r²SCAN predicts that NbSrO3 (Cmcm) has a mean surface energy of the equilibrium shape of 1.10 J/m², a share of the equilibrium shape on its main form of face of 36 %, a flatness of the equilibrium shape of 1.44, an elongation of the equilibrium shape of 1.04, a sphericity of the equilibrium shape of 0.87 and a formation energy of a 5 nm particle of -2.943 eV per atom. r²SCAN gives HfY2N2 (P6_3/mmc) a mean surface energy of the equilibrium shape of 1.31 J/m², a flatness of the equilibrium shape of 1.06, an elongation of the equilibrium shape of 1, a sphericity of the equilibrium shape of 0.94 and a formation energy of a 5 nm particle of -1.272 eV per atom. r²SCAN gives dysprosium(III) oxide (R-3m) a mean surface energy of the equilibrium shape of 0.82 J/m², a share of the equilibrium shape on its main form of face of 71 % and an elongation of the equilibrium shape of 1. r²SCAN gives Au2Ca3C16 (P6/mmm) (remark: with most of the surface rearranged) a mean surface energy of the equilibrium shape of 0.76 J/m², a share of the equilibrium shape on its main form of face of 62 %, a flatness of the equilibrium shape of 4.26, an elongation of the equilibrium shape of 1 and a formation energy of a 5 nm particle of -0.036 eV per atom.